Si4GeC3 (#8), neutral Si-site vacancy (VSi) (site 1 of 4), 32-atom cell by LDA => electronic DOS in a window of about ±0.4 eV centered on the Fermi energy 0.099 states/eV per atom